First-principles data

Calculations on the etch step (*O)3Si(CH3) + H2O(g) → (*O)2Si(CH3)(OH) + *OH (H2O breaking the Si-O back bond) on α-cristobalite SiO2(101) with 4.9 single silanols per nm² (1.63 nm² cell) with transition-state theory on HSE06-D3(BJ)//r²SCAN+rVV10 with a CCSD(T) cluster correction (remark: r2SCAN+rVV10 missed its lab check on barriers) yield a log10 of the elementary-step rate constant in s⁻¹ from the adsorbed state at T = 25 °C of -26.1, a log10 of the elementary-step rate constant in s⁻¹ from the adsorbed state at T = 250 °C of -9.6 and a log10 of the elementary-step rate constant in s⁻¹ from the adsorbed state at T = 600 °C of -0.9.